We ran r2SCAN+U on BaMo(PO₄)₂ [P-3] and found that its elastic stiffness constant C15 is -0.4 GPa.

We ran r2SCAN+rVV10 on BiCu₂Te₃ [Cc] and found that its Bi-6s N(EF) per eV per Bi atom is 0.061, its Bi-6p N(EF) per eV per Bi atom is 0.14, its Cu-3d N(EF) per eV per Cu atom is 0.40, its Te-5s N(EF) per eV per Te atom is 0.011 and its Te-5p N(EF) per eV per Te atom is 0.77.

We ran r2SCAN on La₄Ni₃Ru [Pmm2] and found that its bandwidth of hyperbolic dispersion is 0.00 eV and its average interband contribution to Im(ε) in the 800–2500 nm range is 41.

When Fe₂MoAl [P4/mmm] is calculated with r2SCAN, the volume is 13.2 Å^3/atom.

When LaNi₂Zn [R-3m] is calculated with r2SCAN, the ε″ (interband, 3 eV) is 12 and the ε″ (interband, 5 eV) is 4.6.

When YAgZnIn [F-43m] is calculated with r2SCAN, the intensity reflection coefficient at 450 nm is 55 %, the intensity reflection coefficient at 550 nm is 61 %, the intensity reflection coefficient at 633 nm is 68 % and the intensity reflection coefficient at 650 nm is 67 %.

When S₂O₅F₂ [P-42₁c] is calculated with r2SCAN+rVV10, the hole eff. mass (ab plane) is 21 m_e.

We ran r2SCAN on Ce2AmO6 [P-3m1] and found that its volume-specific absorption cross-section σ_abs/V of a small sphere in H₂O (400–700 nm) is 6.7 μm²/μm³ and its volume-specific absorption cross-section σ_abs/V of a small sphere in H₂O (700–1350 nm) is 3.8 μm²/μm³.